Computed values

Q: What does r2SCAN+rVV10 give for an O vacancy with added 2 F near the interface of amorphous HfO2 on monolayer WSe2 (2.0 Å into the amorphous HfO2 from interface 1) (remark: one site in one model; the defect moves or rebonds away from this site; includes a wider rearrangement of the stack; a lower structure may be missing; not checked against measurements)?
A: The binding energy (positive if bound) relative to 2 separate atoms of interstitial F 5.5 Å into the amorphous HfO2 (Fermi level at the VBM of monolayer WSe2) is 3.72 eV, the binding energy (positive if bound) relative to 2 separate atoms of interstitial F 5.5 Å into the amorphous HfO2 (Fermi level at mid-gap of monolayer WSe2) is 3.72 eV and the binding energy (positive if bound) relative to 2 separate atoms of interstitial F 5.5 Å into the amorphous HfO2 (Fermi level at the CBM of monolayer WSe2) is 3.72 eV.